polar o-phase (Pca21) HfO2 (111) film with 5 layers of metal ions and vacuum on both sides, polar axis c, with 3 HCl taken up on each face per 45 Å² cell; r2SCAN+rVV10 (remark: not checked against measurements; sensitive to the arrangement of H; the k-mesh can miss a band edge); surface ionization energy at the positive end of the polarization 5.59 eV; E_vac − E_CBM at the positive polar face 3.01 eV; calculated E_g (counting any surface states) 2.6 eV
freestanding (001)-oriented antipolar Pbca ZrO2 thin film with a thickness of 6 cation layers, indexed on a 10.1 × 5.3 × 5.1 Å cell, bare, doped with 1 Si for Zr per 53 Å² cell, dopants in the outermost cation layer; r2SCAN+rVV10 (remark: not checked against measurements; the k-mesh can miss a band edge); ionisation energy at the face closer to the dopants 7.26 eV; ionisation energy of the far face 6.97 eV; χ (dopant-side surface) 3.39 eV; E_EA at the face opposite the dopant side 3.10 eV; calculated E_g (counting any surface states) 3.9 eV
unsupported (100) nanosheet of 7 cation layers taken from cubic rock-salt MgO (Fm-3m), 3×3 cell, bare, doped with 1 Zn for Mg per 79 Å² cell, dopants in the middle layers; one-shot HSE06 on r2SCAN+rVV10 orbitals and geometries (remark: not checked against measurements; the k-mesh can miss a band edge); ionisation potential averaged over the two faces 6.26 eV; E_ea averaged over the two sides 1.16 eV; calculated E_g (counting any surface states) 5.1 eV
unsupported (11-20) film of hexagonal (P-3m1) La2O3, 8 cation layers thick, indexed on a 3.9 × 3.9 × 6.1 Å cell, with 2 H2O taken up on each face per 41 Å² cell; HSE06 on r2SCAN+rVV10 geometries (remark: this method missed its lab check; sensitive to the arrangement of H; the k-mesh can miss a band edge); mean bulk-based ionization potential (IP) of the top and bottom surfaces 5.50 eV
a free-standing (001) film of 6 cation layers cut from polar orthorhombic (Pca21) ZrO2, polar axis c, 1×2 cell, with 2 × (OH⁻ added on the positive face and H⁺ added on the negative face), doped with 1 Ce for Zr per 53 Å² cell, dopants in the outermost cation layer at the polarization's negative face; one-shot HSE06 on r2SCAN+rVV10 orbitals and geometries (remark: not checked against measurements; sensitive to the arrangement of H; the k-mesh can miss a band edge); surface ionization energy at the positive end of the polarization 7.43 eV; ionisation energy I of the surface with negative bound charge 7.08 eV; E_vac − E_CBM at the positive polar face 2.77 eV; electron affinity E_vac − E_C on the side with negative bound polarization charge 2.43 eV; calculated E_g (counting any surface states) 4.7 eV
polar o-phase (Pca21) Hf0.5Zr0.5O2 (010) film with 2 layers of metal ions and vacuum on both sides, polar axis c, Hf and Zr in alternate planes, in-plane lattice relaxed, with areas as cut, bare; r2SCAN+rVV10 (remark: not checked against measurements; the film left that phase as it relaxed, and what it became depends on the search; the k-mesh can miss a band edge); ionisation potential averaged over the two faces 8.65 eV; E_ea averaged over the two sides 3.34 eV; calculated E_g (counting any surface states) 5.3 eV
isolated slab of 6 cation layers cleaved from bulk α-Al2O3 (corundum, R-3c) along the (11-20) plane, indexed on a 4.8 × 4.8 × 13.0 Å cell, with 1 × (3 O replaced by 2 N) on each face per 36 Å² cell; r2SCAN+rVV10 (remark: the same calculation in HSE06 missed its lab check; the k-mesh can miss a band edge); mean bulk-based ionization potential (IP) of the top and bottom surfaces 7.64 eV
self-standing CeO2(111) film of 6 cationic layers derived from the bulk Fm-3m fluorite structure, 1×2 cell, bare, doped with 2 La for Ce and 1 O vacancy per 102 Å² cell, dopants in the outermost cation layer; one-shot HSE06 on r2SCAN+rVV10 orbitals and geometries (remark: not checked against measurements; the k-mesh can miss a band edge); ionisation energy at the face closer to the dopants 6.95 eV; ionisation energy of the far face 7.15 eV